DFT results

According to r2SCAN, InZn<sub>5</sub> (space group Cmmm) has a resistivity times mean free path along worst axis of 6.68 ×10⁻¹⁶ Ω m².